Calculated properties

| Formula | System | Functional | Remark | Ionization energy [eV] |
|---|---|---|---|---|
| BiSbSeTe₂ | isolated sheet, in-plane ε_xx = ε_yy = +4% | rSCAN | doubtful | 5.7 |
| Hf₂Sn₂TeS₃Se₄ | isolated sheet, in-plane ε_xx = ε_yy = +2% | r2SCAN | - | 6.3 |
| GeSb₂Se₂Te₂ | isolated sheet | PBEsol | doubtful | 5.2 |
| BiSbSe2Te | sheet, +2% uniaxial strain along a shortest lattice vector | PBE+D3(BJ) | - | 5.6 |
| indium monotelluride (InTe) | isolated sheet, in-plane ε_xx = ε_yy = +1% | LDA | - | 5.6 |
| zinc tungstate (ZnWO₄) | isolated sheet, in-plane ε_xx = ε_yy = +1% | LDA | - | 7.9 |
| copper tungsten sulfide (Cu₂WS₄) | isolated sheet, uniaxial strain ε_yy = +4%, y in-plane and ⊥ shortest lattice vector | PW91+U | - | 6.0 |
| Ge2SbScSe5 | sheet, +2% biaxial strain in its plane | PBEsol | doubtful | 5.1 |
| SnSSe | isolated sheet | optB88-vdW | doubtful | 6.4 |
| ordered In₀.₅Ga₀.₅Se | isolated sheet, uniaxial strain ε_yy = +1.6%, y in-plane and ⊥ shortest lattice vector | SCAN | doubtful | 6.1 |
| MgAl2H8 | sheet, +1% biaxial strain in its plane | PBEsol | - | 7.7 |
| Sn₃Se₅S | isolated sheet | revPBE | doubtful | 6.1 |
| BP | sheet | PBE | - | 5.1 |
| MoTe2 | sheet | LDA | - | 5.1 |
| In₅GaSe₆ | isolated sheet | PBE+D3(BJ) | doubtful | 6.0 |
| ZrSnS₄ | isolated sheet, in-plane ε_xx = ε_yy = -0.5% | PBE | - | 6.6 |
| SbAsN₂ | isolated sheet, in-plane ε_xx = ε_yy = +1.5% | PBE | - | 4.9 |
| ordered GaSe₀.₅S₀.₅ | isolated sheet | RPBE | doubtful | 6.0 |
| WMoO6 | sheet | PBE | doubtful | 8.6 |
| AgCrP₂Se₆ | isolated sheet | LDA | - | 5.4 |
| zirconium nitride bromide (ZrNBr) | isolated sheet, in-plane ε_xx = ε_yy = -2% | RPBE | - | 6.2 |
| cadmium iodide (CdI₂) | isolated sheet, in-plane ε_xx = ε_yy = +1.5% | WC | - | 6.4 |
| InSb₃Te₆ | isolated sheet | PBEsol | doubtful | 4.9 |
| chromium sulfide bromide (CrSBr) | isolated sheet, uniaxial strain ε_yy = -2.4%, y in-plane and ⊥ shortest lattice vector | WC | - | 5.9 |